Simulation summary

PBEsol+DMFT gives CrIr2Zn in Cmmm a computed bandgap energy of 0.00 eV. vdW-DF-cx predicts that Mg$_2$ZnN$_2$ in I4/mmm, #139 (-3.6% biaxial strain in the (100) plane, other dimensions held) has a computed bandgap energy of 0.00 eV.